| compound | symmetry | functional | enthalpy of formation [eV/atom] |
|---|---|---|---|
| rhombohedral Ti3TaN4 | No. 166 | r2SCAN meta-GGA | -1.72 |
| tetragonal Mg3Al13O2 | No. 99 | r2SCAN meta-GGA | -0.61 |